{"formula": "1T-TaS₂", "sg": "No. 164", "xc": "GGA-PBE", "remark": "doubtful: it includes the strain energy of another functional's geometry", "heat of formation [eV/atom]": -1.11, "experiment": "TaS2 (hexagonal): formation enthalpy = -354 kJ/mol (298 K)"}
{"formula": "PbGeCSi", "sg": "R3m", "xc": "GGA-PBEsol", "remark": "doubtful: it includes the strain energy of another functional's geometry", "heat of formation [eV/atom]": 0.61}
{"formula": "tetragonal Te₃MoO₁₂", "sg": "No. 123", "xc": "GGA-PBE", "remark": "doubtful: it includes the strain energy of another functional's geometry", "heat of formation [eV/atom]": -0.66}
{"formula": "rhombohedral CoNiSi₄", "sg": "No. 166", "xc": "GGA-PBE", "heat of formation [eV/atom]": -0.44}